{"formula": "monoclinic Cd₄Pd₄SrBa₅", "sg": "#12", "xc": "r2SCAN", "energy of mixing from Ba3Pd2Cd2 and Sr3Pd2Cd2 in the Immm structure [meV/atom]": 3.501}